BaBiGePt2 (100) (space group P2_1/m), 14.3-Å-thick slab by HISS -> calculated energy band gap 0.0 eV
NbO5Ta (space group Cm) by PBEsol -> calculated energy band gap 2.8 eV